First-principles data

Q: What does rev-vdW-DF2 give for CH3CNHCH adsorbed on Ir(111)?
A: The minimum bond length from adsorbed-species carbon to surface iridium is 1.96 angstrom, the C–H bond length in the adsorbate is 1.10 angstrom, the maximum C-N bond length within the adsorbate is 1.43 angstrom, the N–H bond length in the adsorbate is 1.02 angstrom and the intra-adsorbate C–C bond length is 1.49 angstrom.